Calculated properties

formula & symmetry & system & functional & remark & result \\
\hline
gaseous Co(vtms)(CO)2(NO) & - & name: dicarbonyl(nitrosyl)(vinyltrimethylsilane)cobalt & B2GP-PLYP-D3(BJ)//ωB97X-D3(BJ) & not checked against measurements; an electronic state is unsure & vertical ionisation energy (VIE) 8.47 eV \\
α-quartz O₂Si & - & P–Sn defect pair (P(Si)–Sn(Si)), net spin 0 μB at charge +1 and 1 μB at charge 0 & DFT-HSE06 & - & ΔQ (+1/0) 6.45 amu^½ Å; maximum displacement of any atom between the q = +1 and q = 0 geometries 0.74 Å \\
tetragonal HfO₄Si & I4₁/amd, #141 & B–Si defect pair (B(Si)–Si(Hf)), charge -1, Cs symmetry, local vibrational mode: the 3rd highest of 3, in a phonon gap & DFT-r2SCAN & its lab check passed, but had no case like this & harmonic wavenumber 796 cm⁻¹; harmonic wavenumber for a supercell of 96 lattice sites with single-k-point sampling 794 cm⁻¹; ω_harm (defect B: ¹¹B → ¹⁰B) 807 cm⁻¹ \\
Ge & - & As–vacancy pair (E center) (As(Ge)–V(Ge)), at the measured lattice, charge 0, spin 1/2, about Cs symmetry, nucleus: Ge with 4 Ge at 2.44 to 2.48 Å, 2.48 Å from the atom with the most spin, mean of 2 alike & PBEsol on HSE06 geometries & probably depends on the cell's size; sensitive to the k-mesh; rough, as it's sensitive to the k-mesh; the isotropic part lacks core polarization & isotropic ⁷³Ge hyperfine constant -7.93 MHz; ⁷³Ge axial hyperfine parameter b (defined by A∥ = a + 2b) -1.83 MHz \\
adsorbed C₂H₄ on bare Al(111) & - & coverage 0.91 per nm², intact & vdW-DF2 & the same calculation in r2SCAN+rVV10 missed its lab check; the slab relaxes otherwise than in r2SCAN+rVV10 & E_slab+ads − E_slab − E_ads,free -0.18 eV \\
the reaction SiH4* + F* → SiH3* + HF* on Si-terminated tetragonal MoSi2(112) precovered with 16.9 F per nm² & - & 1.24 nm² cell & RPBE//rev-vdW-DF2 & not checked against measurements; the surface itself rearranges; the layer rearranges into a higher form than its reference, and a lower one may exist; the layer has a lower arrangement that the search missed; may include a further rebuilding of the surface & reaction energy with each species adsorbed separately 1.20 eV \\
gaseous Sc(NMe2)3 & - & name: tris(dimethylamido)scandium & binary-encounter-Bethe (BEB) theory on G0W0 levels//ωB97X-D3(BJ) & not checked against measurements & electron-impact TICS at 8 eV 0.0471 Å²; electron-impact TICS at 10 eV 1.22 Å²; electron-impact TICS at 12 eV 2.72 Å²; electron-impact TICS at 15 eV 5.77 Å²; electron-impact TICS at 20 eV 12.6 Å²; electron-impact TICS at 30 eV 22.1 Å² \\
beta-Ga2O3 & C2/m & S on O's site next to S on O's site, charge +2, on the O site with 3 Ga at 1.84 to 1.94 Å & DFT-r2SCAN & - & mean QTAIM charge q(Ga) of 2 atoms 2.6 Å from the centre of the defect 1.81 e; mean QTAIM charge q(Ga) of 2 atoms 2.7 Å from the centre of the defect 1.92 e; mean QTAIM charge q(O) of 4 atoms 2.8 Å from the centre of the defect -1.29 e; mean QTAIM charge q(O) of 2 atoms 3.4 Å from the centre of the defect -1.30 e; mean QTAIM charge q(Ga) of 2 atoms 3.5 Å from the centre of the defect 1.94 e; mean QTAIM charge q(O) of 2 atoms 3.7 Å from the centre of the defect -1.29 e \\
non-crystalline ZnSnO₃ & - & reaction Sn-O + HF → Sn-F + H-O of one molecule with one Sn-O bond, at one 2.08 Å bond picked as typical, with the attacked Sn bonded to 6 O, and the leaving O to 2 Zn and 2 Sn at angles of 100°, 102° and 129° to the bond, before the molecule comes & r²SCAN+rVV10 & a learned potential made the glass & net Bader charge of the tin atom under attack 2.52 e; partial charge (Bader) on the leaving O -1.29 e \\
NH₂* + O* -> NH* + OH* on Ir (100) & - & - & rev-vdW-DF2 & - & r(N···H) of the scissile bond in the transition structure 1.49 Å; TS H···O distance (bond formation) 1.07 Å; TS imaginary mode frequency with a frozen slab (absolute value) 187 cm⁻¹; total net Bader charge of the adsorbed species in the TS geometry -0.95 e; E_ZPE(TS) − E_ZPE(IS) -0.11 eV \\
amorphous In-Ga-Zn oxide (In:Ga:Zn = 1:1:4) & - & Zn atom (bonded to 4 O at 1.90 to 2.06 Å), defect-free, quenched sample 5 & r²SCAN with semicore states & such values missed their lab check; a learned potential made the glass & C_Q(⁶⁷Zn) -22.2 MHz \\
bond scission in CH₃OH* to give CH₃* and OH* on Ru(0001) with a pre-existing CH₂CHCHCH₂ adlayer of density 2.0 nm⁻² & - & 1.02 nm² cell & RPBE//rev-vdW-DF2 & a structure isn't fully relaxed; a lower path, on which other bonds change too, may exist; it binds differently on the clean surface & transition-state energy relative to that on the clean surface, both referenced to the gas phase -0.31 eV \\
dissociation of adsorbed AlH₂(N(CH₃)₃) into adsorbed AlH₂ and adsorbed N(CH₃)₃ on Pt(111) & - & - & rev-vdW-DF2 & this method missed its lab check; a pose with a barely broken bond is lower; the path may rise further; only an estimate, as no saddle converged; further bonds break past the saddle & activation energy from the adsorbed reactant 0.28 eV \\
hydroxylated m-ZrO₂(1̄11) surface with 4.5 nm⁻² of bridging OH & - & reaction O-Zr(OMe)3* + H2O → O-Zr(OH)(OMe)2* + MeOH (co-reactant's ligand exchange; following O-H* + Zr(OMe)4 → O-Zr(OMe)3* + MeOH; the grafted Zr is bonded to two O of the surface), 1.33 nm² cell & r²SCAN+rVV10 & - & Zr–O interatomic distance for the new bond in the product structure 1.96 Å \\
the gas-phase ligand exchange Nb(N(CH3)2)5 + Si2H6 → NbH(N(CH3)2)4 + CH3N(CH3)SiH2SiH3 & - & - & ωB97X-D3(BJ) & - & entropy of activation at 298 K and 1 bar (singlet pathway, from separated reactants) -201.2 J/(mol K); ZPVE term in the enthalpy barrier for the singlet channel with respect to infinitely separated reactants 17.0 kJ mol⁻¹ \\
amorphous indium gallium zinc oxide with an atomic ratio of In:Ga:Zn = 1:3:6 & - & O atom (bonded to 2 Ga and 2 Zn; to 2 Ga and 1 Zn without the defect; 3.83 Å from the defect) at an O vacancy (charge +2; the missing O was bonded to 1 In and 3 Zn; nearest metals Zn at 2.2 Å, Zn at 2.2 Å, Zn at 2.3 Å, In at 2.4 Å and Zn at 3.0 Å) & HSE06 on r²SCAN geometries & such values missed their lab check; a learned potential made the glass; includes a lasting rearrangement of the glass & C_Q(¹⁷O) 5.22 MHz \\